First-principles data

r²SCAN+SOC predicts that AgHf2 [I4/mmm] has a D(E) averaged from about 0.2 eV below to about 0.2 eV above E_F of 0.361 states/eV per atom and a mean Fermi velocity ⟨v_F⟩ of 4.793 10⁵ m/s.
r2SCAN gives WC-type zirconium monosulfide [P-6m2] (remark: doubtful) a D(E) averaged from about 0.2 eV below to about 0.2 eV above E_F of 0.083 states/eV per atom.
rSCAN gives In2Co2AuNi [P3m1] (remark: doubtful: it includes the strain energy of another functional's geometry) an E_form of 0.09 eV/atom.
PET-OMat-S (machine-learned potential) predicts that Pd2BaAs2 [P4/mmm] (remark: doubtful: it relaxed to a cell whose proportions differ from the given one's by over 8%) has a V/N of 22.8 Å³/atom.